Computed values

Formula; Symmetry; System; Method; Remark; Result
α-Al2O3; R-3c; Mg on Al's site next to interstitial H, net spin 1 μB at charge +1 and 0 μB at charge 0, in a metastable form at charge +1; HISS; "one charge is never the lowest (negative U); from an extrapolated curve; such values missed their lab check"; "lattice relaxation energy in charge state +1, starting from the relaxed structure of charge state 0 1.55 eV; mean number of phonons emitted (Huang–Rhys factor) on relaxing in charge state +1 from the charge 0 geometry 25"
alpha-quartz SiO₂; -; F–C complex (Fᵢ–C(Si)), net magnetization 1 μB (q = -2), 0 μB (q = -3); r2SCAN meta-GGA; "it has rearranged away from the named sites; the pair isn't bound at some charges; an unsure charge correction; from an extrapolated curve; such values missed their lab check"; lattice relaxation energy in charge state -3, starting from the relaxed structure of charge state -2 3.28 eV
cubic GaAs; -; interstitial W, net magnetization 2 μB (q = +2), 1 μB (q = +1); HISS; such values missed their lab check; "lattice relaxation energy in charge state +2, starting from the relaxed structure of charge state +1 0.19 eV; mean number of phonons emitted (Huang–Rhys factor) on relaxing in charge state +2 from the charge +1 geometry 14; accepting-mode phonon energy ħΩ for charge state +2, along the +2/+1 configuration coordinate 13 meV; lattice relaxation energy in charge state +1, starting from the relaxed structure of charge state +2 0.19 eV; mean number of phonons emitted (Huang–Rhys factor) on relaxing in charge state +1 from the charge +2 geometry 12; accepting-mode phonon energy ħΩ for charge state +1, along the +2/+1 configuration coordinate 14 meV"
β-Si₃N₄; -; H–Al complex (Hᵢ–Al(Si)), total magnetization (μB): 0 for q = 0, 1 for q = -1, metastable minimum for q = -1; HISS; "one charge is never the lowest (negative U); such values missed their lab check"; "lattice relaxation energy in charge state 0, starting from the relaxed structure of charge state -1 1.99 eV; mean number of phonons emitted (Huang–Rhys factor) on relaxing in charge state 0 from the charge -1 geometry 31; accepting-mode phonon energy ħΩ for charge state 0, along the 0/-1 configuration coordinate 60 meV; accepting-mode phonon energy ħΩ for charge state -1, along the 0/-1 configuration coordinate 54 meV; FWHM at 0 K of the luminescence from hole capture by a centre of charge -1 0.90 eV"
zinc-blende BP; F-43m; Cr on B's site; r2SCAN with HSE06 band edges; "unreliable, as a larger cell changes the relaxation energy greatly; this method missed its lab check on levels"; lattice relaxation energy for hole capture by the 0 charge state 0.31 eV
Si2N2O; Cmc21; Fe on Si's site, net spin 4 μB at charge 0 and 5 μB at charge -1; r2SCAN meta-GGA; such values missed their lab check; "lattice relaxation energy in charge state 0, starting from the relaxed structure of charge state -1 0.66 eV; mean number of phonons emitted (Huang–Rhys factor) on relaxing in charge state 0 from the charge -1 geometry 12; accepting-mode phonon energy ħΩ for charge state 0, along the 0/-1 configuration coordinate 40 meV; lattice relaxation energy in charge state -1, starting from the relaxed structure of charge state 0 0.80 eV; mean number of phonons emitted (Huang–Rhys factor) on relaxing in charge state -1 from the charge 0 geometry 15; accepting-mode phonon energy ħΩ for charge state -1, along the 0/-1 configuration coordinate 44 meV"
anatase TiO2; I41/amd; N on O's site, net spin 0 μB at charge +7 and 1 μB at charge +6; HISS; "it has rearranged away from the named sites; the same atoms are lower as another defect; one charge is never the lowest (negative U); an unsure charge correction; such values missed their lab check"; "lattice relaxation energy in charge state +7, starting from the relaxed structure of charge state +6 2.14 eV; mean number of phonons emitted (Huang–Rhys factor) on relaxing in charge state +7 from the charge +6 geometry 70; accepting-mode phonon energy ħΩ for charge state +7, along the +7/+6 configuration coordinate 28 meV; lattice relaxation energy in charge state +6, starting from the relaxed structure of charge state +7 1.78 eV; mean number of phonons emitted (Huang–Rhys factor) on relaxing in charge state +6 from the charge +7 geometry 45; accepting-mode phonon energy ħΩ for charge state +6, along the +7/+6 configuration coordinate 36 meV"
wurtzite GaN; -; Zn–Cd complex (Zn(Ga)–Cd(Ga)), total magnetization (μB): 1 for q = -1, 0 for q = -2, metastable minimum for q = -2; HSE06 hybrid DFT; "the pair isn't bound at some charges; such values missed their lab check"; "lattice relaxation energy in charge state -1, starting from the relaxed structure of charge state -2 0.37 eV; mean number of phonons emitted (Huang–Rhys factor) on relaxing in charge state -1 from the charge -2 geometry 8.4; accepting-mode phonon energy ħΩ for charge state -1, along the -1/-2 configuration coordinate 34 meV; lattice relaxation energy in charge state -2, starting from the relaxed structure of charge state -1 0.44 eV; mean number of phonons emitted (Huang–Rhys factor) on relaxing in charge state -2 from the charge -1 geometry 9.3; accepting-mode phonon energy ħΩ for charge state -2, along the -1/-2 configuration coordinate 39 meV"
cubic diamond (C); -; Sn-vacancy complex (V(C)–Sn(C)), net magnetization 1 μB (q = -1), 0 μB (q = -2); DD-r2SCAN; such values missed their lab check; "lattice relaxation energy in charge state -1, starting from the relaxed structure of charge state -2 0.04 eV; mean number of phonons emitted (Huang–Rhys factor) on relaxing in charge state -1 from the charge -2 geometry 0.41; accepting-mode phonon energy ħΩ for charge state -1, along the -1/-2 configuration coordinate 100 meV; lattice relaxation energy in charge state -2, starting from the relaxed structure of charge state -1 0.04 eV; mean number of phonons emitted (Huang–Rhys factor) on relaxing in charge state -2 from the charge -1 geometry 0.42; accepting-mode phonon energy ħΩ for charge state -2, along the -1/-2 configuration coordinate 101 meV"
monoclinic HfO₂; -; vacancy–Lu complex (V(O)–Lu(Hf)), O site, CN = 3 (Hf), d_avg = 2.08 Å, M = 0 μB (q = +1), 1 μB (q = 0), metastable at q = 0; HSE06 hybrid DFT; such values missed their lab check; "lattice relaxation energy in charge state +1, starting from the relaxed structure of charge state 0 1.31 eV; mean number of phonons emitted (Huang–Rhys factor) on relaxing in charge state +1 from the charge 0 geometry 44; accepting-mode phonon energy ħΩ for charge state +1, along the +1/0 configuration coordinate 25 meV; lattice relaxation energy in charge state 0, starting from the relaxed structure of charge state +1 1.32 eV; mean number of phonons emitted (Huang–Rhys factor) on relaxing in charge state 0 from the charge +1 geometry 43; accepting-mode phonon energy ħΩ for charge state 0, along the +1/0 configuration coordinate 26 meV"
Ge-I; -; S–B complex (S(Ge)–B(Ge)), net magnetization 0 μB (q = +1), 1 μB (q = 0); r2SCAN meta-GGA; such values missed their lab check; "lattice relaxation energy in charge state +1, starting from the relaxed structure of charge state 0 0.18 eV; mean number of phonons emitted (Huang–Rhys factor) on relaxing in charge state +1 from the charge 0 geometry 13; accepting-mode phonon energy ħΩ for charge state +1, along the +1/0 configuration coordinate 14 meV; lattice relaxation energy in charge state 0, starting from the relaxed structure of charge state +1 0.04 eV; mean number of phonons emitted (Huang–Rhys factor) on relaxing in charge state 0 from the charge +1 geometry 3.3; accepting-mode phonon energy ħΩ for charge state 0, along the +1/0 configuration coordinate 11 meV"
sphalerite ZnTe; -; Zn-site Co, net magnetization 3 μB (q = 0), 2 μB (q = -1); DD-r2SCAN; such values missed their lab check; "lattice relaxation energy in charge state 0, starting from the relaxed structure of charge state -1 0.16 eV; mean number of phonons emitted (Huang–Rhys factor) on relaxing in charge state 0 from the charge -1 geometry 12; accepting-mode phonon energy ħΩ for charge state 0, along the 0/-1 configuration coordinate 12 meV; lattice relaxation energy in charge state -1, starting from the relaxed structure of charge state 0 0.16 eV; mean number of phonons emitted (Huang–Rhys factor) on relaxing in charge state -1 from the charge 0 geometry 12; accepting-mode phonon energy ħΩ for charge state -1, along the 0/-1 configuration coordinate 12 meV"
bixbyite In₂O₃; Ia3̄; H–Mo complex (Hᵢ–Mo(In)), at the In site with 6 O neighbors (average distance 2.19 Å), spin moment 1 μB in the +3 charge state and 2 μB in the +2 charge state; HISS; "the pair isn't bound at some charges; such values missed their lab check"; "lattice relaxation energy in charge state +3, starting from the relaxed structure of charge state +2 1.17 eV; mean number of phonons emitted (Huang–Rhys factor) on relaxing in charge state +3 from the charge +2 geometry 24; accepting-mode phonon energy ħΩ for charge state +3, along the +3/+2 configuration coordinate 45 meV; lattice relaxation energy in charge state +2, starting from the relaxed structure of charge state +3 1.25 eV; mean number of phonons emitted (Huang–Rhys factor) on relaxing in charge state +2 from the charge +3 geometry 28; accepting-mode phonon energy ħΩ for charge state +2, along the +3/+2 configuration coordinate 42 meV"
rutile GeO₂; P4₂/mnm; Ge-site Ag, net magnetization 2 μB (q = -1), 1 μB (q = -2); DD-r2SCAN; such values missed their lab check; "lattice relaxation energy in charge state -1, starting from the relaxed structure of charge state -2 0.97 eV; mean number of phonons emitted (Huang–Rhys factor) on relaxing in charge state -1 from the charge -2 geometry 14; accepting-mode phonon energy ħΩ for charge state -1, along the -1/-2 configuration coordinate 61 meV; lattice relaxation energy in charge state -2, starting from the relaxed structure of charge state -1 0.96 eV; mean number of phonons emitted (Huang–Rhys factor) on relaxing in charge state -2 from the charge -1 geometry 14; accepting-mode phonon energy ħΩ for charge state -2, along the -1/-2 configuration coordinate 59 meV"
zinc blende InP; F4̄3m; In-site Ce; r2SCAN+rVV10 with HSE06 band edges; "unreliable, as a larger cell changes the relaxation energy greatly; not checked against measurements"; "Franck–Condon relaxation energy on electron trapping by the +1 charge state 0.22 eV; average phonon energy for electron capture in charge state +1 24 meV"
baddeleyite (ZrO₂); -; Zr-site Ga, total magnetization (μB): 2 for q = +1, 1 for q = 0, metastable minimum for q = 0; r2SCAN meta-GGA; "the same atoms are lower as another defect; from an extrapolated curve; such values missed their lab check"; "lattice relaxation energy in charge state +1, starting from the relaxed structure of charge state 0 0.81 eV; mean number of phonons emitted (Huang–Rhys factor) on relaxing in charge state +1 from the charge 0 geometry 26"
monoclinic Ga₂O₃; -; H–N complex (Hᵢ–N(O)), O site, CN = 3 (Ga), d_avg = 1.87 Å, M = 0 μB (q = +2), 1 μB (q = +1), metastable at q = +1; DD-r2SCAN; "a lower electronic state was found; one charge is never the lowest (negative U); the pair isn't bound at some charges; from an extrapolated curve; such values missed their lab check"; "lattice relaxation energy in charge state +1, starting from the relaxed structure of charge state +2 4.41 eV; mean number of phonons emitted (Huang–Rhys factor) on relaxing in charge state +1 from the charge +2 geometry 120"
wurtzite ZnO; P6₃mc; H–In complex (Hᵢ–In(Zn)), total magnetization (μB): 1 for q = +1, 0 for q = 0, metastable minimum for q = +1; HISS; "one charge is never the lowest (negative U); the pair isn't bound at some charges; such values missed their lab check"; "lattice relaxation energy in charge state +1, starting from the relaxed structure of charge state 0 1.05 eV; mean number of phonons emitted (Huang–Rhys factor) on relaxing in charge state +1 from the charge 0 geometry 31; accepting-mode phonon energy ħΩ for charge state +1, along the +1/0 configuration coordinate 30 meV; lattice relaxation energy in charge state 0, starting from the relaxed structure of charge state +1 1.36 eV; mean number of phonons emitted (Huang–Rhys factor) on relaxing in charge state 0 from the charge +1 geometry 32; accepting-mode phonon energy ħΩ for charge state 0, along the +1/0 configuration coordinate 39 meV"
ordered Hf₀.₅Zr₀.₅O₂; Pc; O-site S, O site, CN = 1 Hf + 2 Zr, ⟨d⟩ = 2.11 Å, M = 0 μB (q = 0) and 1 μB (q = -1), metastable geometry for q = 0; DD-r2SCAN; such values missed their lab check; "lattice relaxation energy in charge state 0, starting from the relaxed structure of charge state -1 0.94 eV; mean number of phonons emitted (Huang–Rhys factor) on relaxing in charge state 0 from the charge -1 geometry 21; accepting-mode phonon energy ħΩ for charge state 0, along the 0/-1 configuration coordinate 37 meV; accepting-mode phonon energy ħΩ for charge state -1, along the 0/-1 configuration coordinate 31 meV"
rhombohedral LaAlO₃; R3̄c; Al-site Sb, net magnetization 0 μB (q = +2), 1 μB (q = +1); HSE06 hybrid DFT; "one charge is never the lowest (negative U); such values missed their lab check"; "lattice relaxation energy in charge state +2, starting from the relaxed structure of charge state +1 1.64 eV; mean number of phonons emitted (Huang–Rhys factor) on relaxing in charge state +2 from the charge +1 geometry 23; accepting-mode phonon energy ħΩ for charge state +2, along the +2/+1 configuration coordinate 69 meV; accepting-mode phonon energy ħΩ for charge state +1, along the +2/+1 configuration coordinate 65 meV; FWHM at 0 K of the luminescence from hole capture by a centre of charge +1 0.75 eV"
diamond cubic Si; Fd3̄m; Zn–Ge complex (Zn(Si)–Ge(Si)), net magnetization 1 μB (q = -1), 0 μB (q = -2); r2SCAN meta-GGA; such values missed their lab check; "lattice relaxation energy in charge state -1, starting from the relaxed structure of charge state -2 0.05 eV; mean number of phonons emitted (Huang–Rhys factor) on relaxing in charge state -1 from the charge -2 geometry 2.5; accepting-mode phonon energy ħΩ for charge state -1, along the -1/-2 configuration coordinate 20 meV; lattice relaxation energy in charge state -2, starting from the relaxed structure of charge state -1 0.08 eV; mean number of phonons emitted (Huang–Rhys factor) on relaxing in charge state -2 from the charge -1 geometry 3.3; accepting-mode phonon energy ħΩ for charge state -2, along the -1/-2 configuration coordinate 24 meV"
wurtzite AlN; P6₃mc; Al-site Fe, net magnetization 4 μB (q = +1), 5 μB (q = 0); HSE06 hybrid DFT; such values missed their lab check; "lattice relaxation energy in charge state +1, starting from the relaxed structure of charge state 0 0.55 eV; mean number of phonons emitted (Huang–Rhys factor) on relaxing in charge state +1 from the charge 0 geometry 7.5; accepting-mode phonon energy ħΩ for charge state +1, along the +1/0 configuration coordinate 60 meV; lattice relaxation energy in charge state 0, starting from the relaxed structure of charge state +1 0.64 eV; mean number of phonons emitted (Huang–Rhys factor) on relaxing in charge state 0 from the charge +1 geometry 8.4; accepting-mode phonon energy ħΩ for charge state 0, along the +1/0 configuration coordinate 67 meV"
beta-SiC; -; Si-site vanadium, net magnetization 0 μB (q = +1), 1 μB (q = 0); HISS; such values missed their lab check; "lattice relaxation energy in charge state +1, starting from the relaxed structure of charge state 0 0.39 eV; mean number of phonons emitted (Huang–Rhys factor) on relaxing in charge state +1 from the charge 0 geometry 4.3; accepting-mode phonon energy ħΩ for charge state +1, along the +1/0 configuration coordinate 83 meV; lattice relaxation energy in charge state 0, starting from the relaxed structure of charge state +1 0.40 eV; mean number of phonons emitted (Huang–Rhys factor) on relaxing in charge state 0 from the charge +1 geometry 4.5; accepting-mode phonon energy ħΩ for charge state 0, along the +1/0 configuration coordinate 83 meV"
HfSiO₄; I4₁/amd; Hf-site Cu, net magnetization 2 μB (q = -1), 1 μB (q = -2); HISS; such values missed their lab check; "lattice relaxation energy in charge state -1, starting from the relaxed structure of charge state -2 1.25 eV; mean number of phonons emitted (Huang–Rhys factor) on relaxing in charge state -1 from the charge -2 geometry 29; accepting-mode phonon energy ħΩ for charge state -1, along the -1/-2 configuration coordinate 36 meV; lattice relaxation energy in charge state -2, starting from the relaxed structure of charge state -1 1.29 eV; mean number of phonons emitted (Huang–Rhys factor) on relaxing in charge state -2 from the charge -1 geometry 52; accepting-mode phonon energy ħΩ for charge state -2, along the -1/-2 configuration coordinate 20 meV"